Computed values

DFT-r2SCAN gives CaIrGe2Si [I4mm] a colour CIELAB (L*) of 79, a colour CIELAB (a*) of 5, a colour CIELAB (b*) of 10 and a colour CIELAB (C*) of 11. DFT-r2SCAN predicts that SrIrAl [P4/nmm, tetragonal] has a colour CIELAB (L*) of 78, a colour CIELAB (a*) of 2, a colour CIELAB (b*) of 0.00 and a colour CIELAB (C*) of 2. DFT-r2SCAN gives RhPt₆Au [P4/mmm, tetragonal] a colour CIELAB (L*) of 88, a colour CIELAB (a*) of 0.00, a colour CIELAB (b*) of 3 and a colour CIELAB (C*) of 3. DFT-r2SCAN gives Hf₂CuIn [P4/mmm, tetragonal] a colour CIELAB (L*) of 76, a colour CIELAB (a*) of 2, a colour CIELAB (b*) of 7 and a colour CIELAB (C*) of 7. DFT-r2SCAN gives Y₅GeSe₄ [I4/m, tetragonal] a colour CIELAB (L*) of 56, a colour CIELAB (a*) of -7, a colour CIELAB (b*) of -5 and a colour CIELAB (C*) of 9. DFT-r2SCAN predicts that Sr₃Sn₂Si₂ [Immm, orthorhombic] has a colour CIELAB (L*) of 64, a colour CIELAB (a*) of 1, a colour CIELAB (b*) of -12 and a colour CIELAB (C*) of 12. DFT-r2SCAN predicts that Rh₂Zn₂Ga [P4/mbm, tetragonal] has a colour CIELAB (L*) of 75, a colour CIELAB (a*) of 1, a colour CIELAB (b*) of 4 and a colour CIELAB (C*) of 4. DFT-r2SCAN gives Zr₅Mn₄Ir [P4/mmm, tetragonal] a colour CIELAB (L*) of 82, a colour CIELAB (a*) of -1, a colour CIELAB (b*) of 8 and a colour CIELAB (C*) of 8. DFT-r2SCAN predicts that La₃Mg [Pm-3m, cubic] has a colour CIELAB (L*) of 88, a colour CIELAB (a*) of -1, a colour CIELAB (b*) of 5 and a colour CIELAB (C*) of 6. DFT-r2SCAN predicts that Cu₂AgGa₈ [C2/m, monoclinic] has a colour CIELAB (L*) of 91, a colour CIELAB (a*) of 0.00, a colour CIELAB (b*) of 0.00 and a colour CIELAB (C*) of 0.00. DFT-r2SCAN gives Zr₄ZnC₂S [P-6m2, hexagonal] a colour CIELAB (L*) of 69, a colour CIELAB (a*) of 4, a colour CIELAB (b*) of -2 and a colour CIELAB (C*) of 5. DFT-r2SCAN predicts that ScMgAl [P6₃/mmc, hexagonal] has a colour CIELAB (L*) of 74, a colour CIELAB (a*) of -1, a colour CIELAB (b*) of 5 and a colour CIELAB (C*) of 5.